Simulation summary

We ran DFT-LDA on KBiO2 (100) (C2/c, #15) (6.4 Å thick) and found that its electron affinity is 3.1 eV.
When a nanosheet of ordered MoS1.25Se0.5Te0.25 (Pm, #6) (2-layer stack) is calculated with HISS (remark: doubtful), the electron affinity is 3.7 eV.
We ran BEEF-vdW on In4AlN3P2 (11-20) (R3m, #160) (3.7 Å thick) and found that its electron affinity is 4.0 eV.
When HgInPSe (11-20) (R3m, #160) (8.4 Å thick) is calculated with HISS, the electron affinity is 4.1 eV.
When the (001) surface of PbTe2 (Pa-3) (15.3 Å film) is calculated with WC, the electron affinity is 3.6 eV.
We ran N12 on CaHgI2 (11-20) (R-3m, #166) (15.4 Å thick) and found that its electron affinity is 2.3 eV.
When Be2ZnSe3 (010) (Cc, #9) (5.6 Å thick) is calculated with r²SCAN, the electron affinity is 3.6 eV.
When Rb2CrCl4 (100) (I4/mmm, #139) (12.4 Å thick) is calculated with HSE12s (remark: doubtful), the electron affinity is 2.5 eV.
When Ni2PtF8 (001) (C2/m, #12) (8.3 Å thick) is calculated with r2SCAN+rVV10 (remark: not the ground state), the electron affinity is 5.4 eV.
We ran HISS+SOC on a nanosheet of ordered W0.5Mo0.5Se0.5Te1.5 (remark: doubtful) and found that its electron affinity is 4.0 eV.
We ran GGA-PBEsol on K2NaNbO4 (100) (I-4, #82) (11.4 Å thick) and found that its electron affinity is 1.6 eV.
When a nanosheet of GeRhTe3 (R-3, #148) (thickness 1 layer) is calculated with HSE06+D3, the electron affinity is 4.1 eV.
When the (100) surface of Mg2AuGaSe4 (I-42m) (11.9 Å film) is calculated with r²SCAN, the electron affinity is 4.6 eV.
When a nanosheet of Sb2Te3 (P-3m1, #164) (3-layer stack) is calculated with r2SCAN+D3(BJ), the electron affinity is 4.2 eV.
As measured, ZnTe (zincblende, F-43m) has an electron affinity of 3.53 eV. When ZnTe (010) (Pmmn, #59) (19.8 Å thick) is calculated with BEEF-vdW, the electron affinity is 4.1 eV.
When YMoN3 (010) (P21/m, #11) (3.6 Å thick) is calculated with TASK, the electron affinity is 2.0 eV.